First-principles data

DFT (r2SCAN) gives K3BP2 [C2/c] a formation energy of -0.55 eV/atom.
optB86b-vdW gives CSe2 [Cmce] a formation energy of 0.74 eV/atom.
DFT (r2SCAN) predicts that orthorhombic CaVO3 has a formation energy of -3.02 eV/atom.
r2SCAN+U gives FeGaO3 [R-3] a formation energy of -1.90 eV/atom.
r2SCAN+rVV10 gives AlSiCN [P3m1] a formation energy of -0.96 eV/atom.
r2SCAN+rVV10 predicts that MgV8O20 [Pm] has a formation energy of -2.56 eV/atom.
DFT (r2SCAN) gives Ca3Cu3Ga8 [Immm] a formation energy of -0.42 eV/atom.
hybrid DFT (HSE06) gives WMo2O6 [P42/mnm] a formation energy of -1.89 eV/atom.
r2SCAN+U predicts that monoclinic NaNiO2 has a formation energy of -1.36 eV/atom.
DFT (r2SCAN) predicts that PuIr3B2 [P6/mmm] has a formation energy of -0.67 eV/atom.
r2SCAN+U+rVV10 predicts that MgV2O5 [Cmcm] has a formation energy of -2.61 eV/atom.
r2SCAN+rVV10 gives Ho3Rh2In4 [P-6] a formation energy of -0.81 eV/atom.